Calculated properties

We ran transition-state theory on optB88-vdW//r2SCAN+rVV10 on the reaction O-H* + SnCl4 → O-SnCl3* + HCl on dried amorphous SiO2, with strained, exposed Si and 1.4 free OH per nm² (1.45 nm² cell, gas at 10 Pa) (remark: r2SCAN+rVV10 missed its lab check on sticking probabilities; one patch of a glass that a learned potential made; the slab has a lower form; with estimated vibrations) and found that its log10 of the net turnover frequency in s⁻¹ at 150 °C, neglecting competing reactions is -1.3, its log10 of the net turnover frequency in s⁻¹ at 250 °C, neglecting competing reactions is -1.1, its log10 of the net turnover frequency in s⁻¹ at 350 °C, neglecting competing reactions is -0.9 and its log10 of the net turnover frequency in s⁻¹ at 450 °C, neglecting competing reactions is -0.7.